First-principles data

formula; space group; theory; result
monoclinic TaNb3BiN3; Cm; LDA; density of states within about 0.2 eV of the Fermi level 0.324 states/eV per atom
tetragonal Au4BP; P4/mmm; r²SCAN; "density of states within about 0.2 eV of the Fermi level 0.419 states/eV per atom; Drude plasma energy (mean over directions) 6.805 eV; Drude plasma energy (in the basal plane) 6.671 eV; Drude plasma energy (along c) 7.066 eV; resistivity times mean free path, ρλ (mean over directions) 9.105 10⁻¹⁶ Ω m²; resistivity times mean free path, ρλ (in the basal plane) 9.243 10⁻¹⁶ Ω m²"